According to HSE06, S incorporated on the Ge sublattice in trigonal SiGe (P3m1, #156) (1 of 18 replaced) (remark: doubtful: the step to a band edge, which was taken from another method's bands, may not hold here) has a calculated energy gap between occupied and unoccupied states of 0.088 eV.
At the PBE level, the (001) surface of CoFe (Imma) (4.0 Å film) shows a density of states within about 0.2 eV of the Fermi energy of 0.743 states/eV per atom, a spin polarisation in the vicinity of the Fermi level of -54.81 % and a maximum local spin moment of 2.832 Bohr magnetons.
At the HSE06@PBE level, the (10-10) surface of hexagonal LiCaP (P-62m, #189) (film 12.0 angstroms in thickness) shows a calculated band gap of 1.57 eV.
According to SevenNet-0 (machine-learned potential), the (100) surface of rutile GeO2 (P42/mnm) (11.2 Å film) has a γ_surf of 0.78 J m-2.
At the PBE level, rhombohedral LuAlO3 (R3c, #161) shows an electron effective mass m* of 0.37 m_0.
At the r2SCAN level, tetragonal RuCuAl4 (P4/mmm, #123) (remark: doubtful: it includes the strain energy of another functional's geometry) shows an E_f of -0.32 eV/atom.
At the PBEsol level, a slab cut parallel to the (0001) plane of Fe3Sn (thickness ≈ 8 Å, Ge substituted for the outermost Sn) shows a workfunction of 4.66 eV.
At the r2SCAN level, a neutral Hf vacancy defect in monoclinic HfCoNiSi2 (C2/m, #12) (30-atom simulation cell) shows a density of states within about 0.4 eV of the Fermi energy of 0.575 states/eV per atom.